Computed values

Q: What does DFT (r2SCAN) give for Zn solute atom in the [001]-tilt Σ5 (310) symmetric grain boundary of bcc Mo (solute replacing Mo at 1.2 Å from the GB plane, coverage of 1 atom per 0.78 nm²) (remark: this method missed its lab check)?
A: The impurity segregation energy with respect to the substitutional position in bulk Mo (negative = attractive) is -0.36 eV.